DFT results

tetragonal CoFe6Pt (space group P4/mmm, tetragonal), -3.6% axial strain in the [110] direction / DFT-PBE / ⟨ε_⊥⟩: 1.366 %
rhombohedral CGa2S (space group R3m, rhombohedral), +1% axial strain in the [0001] direction / DFT-PBEsol / ⟨ε_⊥⟩: -0.130 %